Calculated properties

| crystal | space group | system | method | remark | result |
|---|---|---|---|---|---|
| SiO2 | P42/mnm | rutile-type structure, in tension along [100], other stresses relaxed | r2SCAN | past the first instability in r2SCAN | volumetric strain at a tensile strain of 12.5% 7.1 %; volumetric strain at a tensile strain of 15% 9.1 %; volumetric strain at a tensile strain of 17.5% 11.1 %; volumetric strain at a tensile strain of 20% 13.3 %; volumetric strain at a tensile strain of 22.5% 15.6 %; volumetric strain at a tensile strain of 25% 18.1 % |
| PtAl2 | Fm-3m | fluorite lattice, [100] tensile loading under constant 4 GPa hydrostatic confinement, all other strains free to relax, stress and strain as increments from the hydrostatic preload | r2SCAN | past the first instability in r2SCAN | volumetric strain at a tensile strain of 25% 4.5 %; volumetric strain at a tensile strain of 27.5% 5.2 %; volumetric strain at a tensile strain of 30% 6.0 %; volumetric strain at a tensile strain of 32.5% 6.9 %; volumetric strain at a tensile strain of 35% 8.1 %; volumetric strain at a tensile strain of 37.5% 9.0 % |
| SiC | F-43m | uniaxial strain εzz, z ⊥ (100), εxx = εyy = εxy = 0 | r2SCAN | - | volumetric strain at a tensile strain of 1.2% 1.2 %; volumetric strain at a tensile strain of 3% 3.0 %; volumetric strain at a tensile strain of 6% 6.0 %; volumetric strain at a tensile strain of 9% 9.0 %; volumetric strain at a tensile strain of 12% 12.0 %; volumetric strain at a tensile strain of 15% 15.0 % |
| AlAs | F-43m | compressed along the [110] axis, cell otherwise free to relax | r2SCAN | - | relative volume change at 0.8% compressive strain -0.4 %; relative volume change at 2% compressive strain -1.1 %; relative volume change at 4% compressive strain -2.2 %; relative volume change at 6% compressive strain -3.4 %; relative volume change at 8% compressive strain -4.7 %; relative volume change at 10% compressive strain -5.9 % |
| PdSi | Pnma | MnP-type structure, axes b < a < c, in shear on (010) along [100], other stresses relaxed | r2SCAN | - | volume strain εV under 1.4% applied shear strain 0.0 %; volume strain εV under 3.5% applied shear strain 0.1 %; volume strain εV under 7% applied shear strain 0.5 %; volume strain εV under 10.5% applied shear strain 1.0 %; volume strain εV under 14% applied shear strain 1.7 %; volume strain εV under 17.5% applied shear strain 2.5 % |